Computed values

Formula	Case	Functional	Remark	Result
clean (100) surface of TiN	reaction C2H3O2* + H2 → AcOH + H* at a full inhibitor layer of acetic acid (bound by AcOH → C2H3O2* + ½ H2; 5.6 per nm²), in-plane cell area 1.78 nm², pressure of the gas 10 Pa	transition-state theory on optB88-vdW//r2SCAN+rVV10	r2SCAN+rVV10 missed its lab check on layers' densities and losses; a lower path may exist; the saddle may be that of another motion; the top comes before the co-reactant splits	Arrhenius activation energy referenced to the adsorbed state at 250 °C 1.25 eV; log10 of the forward rate constant from the adsorbed state (s⁻¹) at 250 °C -0.1; log10 of the reactive uptake coefficient at 250 °C -26.2
clean W(110)	reaction HfCl4 → HfCl3* + Cl* at a full inhibitor layer of pinacolborane (bound by HBpin → BC6H12O2* + ½ H2; 2.7 per nm²), in-plane cell area 1.48 nm², pressure of the gas 10 Pa	transition-state theory on r2SCAN+rVV10	not checked against measurements; from a constrained structure, not a true saddle; the inhibitors move aside, over an unknown barrier; the top may be a constrained point on the way into the layer; with estimated vibrations	Arrhenius activation energy referenced to the adsorbed state at 250 °C 0.81 eV; log₁₀ of the Arrhenius prefactor for the surface reaction starting from the adsorbed state, in s⁻¹, at 250 °C 11.6; log10 of the forward rate constant from the adsorbed state (s⁻¹) at 250 °C 3.9; log10 of the reverse rate constant in s⁻¹ at 250 °C 3.8; log10 of the one-way (forward) rate per site in s⁻¹ at 250 °C, with no reverse reaction -5.4
dried amorphous SiO2 with 1.4 × 10¹⁴ free OH/cm² and strained, exposed surface Si	reaction C6H6N* + H2 → aniline + H* at a full inhibitor layer of aniline (bound by aniline → C6H6N* + H*; 1.4 per nm²), in-plane cell area 1.45 nm², pressure of the gas 10 Pa	transition-state theory on rev-vdW-DF2//r2SCAN+rVV10	r2SCAN+rVV10 missed its lab check on layers' densities and losses; a higher saddle may lie on the way; a lower path may exist; one patch of a glass that a learned potential made; the slab has a lower form	Arrhenius activation energy referenced to the adsorbed state at 250 °C 2.29 eV; log10 of the forward rate constant from the adsorbed state (s⁻¹) at 250 °C -11.2; log10 of the reverse rate constant in s⁻¹ at 250 °C -3.7; log10 of the reactive uptake coefficient at 250 °C -24.5
OH-terminated amorphous HfO2 (6.7 OH nm⁻²)	reaction O-H* + GaMe3 → O-GaMe2* + CH4 (GaMe3 = trimethylgallium) at a full inhibitor layer of aniline (bound by aniline + OH* → C6H6N* + H2O; 4.2 per nm²), in-plane cell area 1.19 nm², pressure of the gas 10 Pa	transition-state theory on ωB97M-V//r2SCAN+rVV10	not checked against measurements; one patch of a glass that a learned potential made; with estimated vibrations	Arrhenius activation energy referenced to the adsorbed state at 250 °C 1.26 eV; log10 of the forward rate constant from the adsorbed state (s⁻¹) at 250 °C -4.1; log10 of the reverse rate constant in s⁻¹ at 250 °C -10.5; Arrhenius activation energy of the gaseous product's desorption step, 250 °C 0.06 eV; log10 of the desorption rate constant of the gaseous product in s⁻¹ at 250 °C 12.1; log10 of the reactive uptake coefficient at 250 °C -15.2
clean Ru(0001)	reaction HfCp2Me2 → C12H15Hf* + H* (by C-H scission; HfCp2Me2 = bis(cyclopentadienyl)dimethylhafnium) at a full inhibitor layer of acetylacetone (enol) (bound by Hacac → C5H7O2* + ½ H2; 2.5 per nm²), less one molecule per cell,, in-plane cell area 1.57 nm², pressure of the gas 10 Pa	transition-state theory on rev-vdW-DF2//r2SCAN+rVV10	not checked against measurements; with estimated vibrations	Arrhenius activation energy referenced to the adsorbed state at 250 °C 0.84 eV; log10 of the forward rate constant from the adsorbed state (s⁻¹) at 250 °C 5.0; log10 of the reverse rate constant in s⁻¹ at 250 °C 5.1; log10 of the reactive uptake coefficient at 250 °C -4.6
clean Cu(111)	reaction HfCl4 → HfCl3* + Cl* at a full inhibitor layer of diethyl disulfide (bound by Et2S2 → 2 C2H5S*; 2.7 per nm²), less one molecule per cell,, in-plane cell area 1.48 nm², pressure of the gas 10 Pa	transition-state theory on rev-vdW-DF2//r2SCAN+rVV10	not checked against measurements; the inhibitors move aside, over an unknown barrier; the reference layer relaxed to a lower form; with estimated vibrations	Arrhenius activation energy referenced to the adsorbed state at 250 °C 0.48 eV; log10 of the forward rate constant from the adsorbed state (s⁻¹) at 250 °C 8.5; log10 of the reverse rate constant in s⁻¹ at 250 °C 8.6; log10 of the one-way (forward) rate per site in s⁻¹ at 250 °C, with no reverse reaction 4.1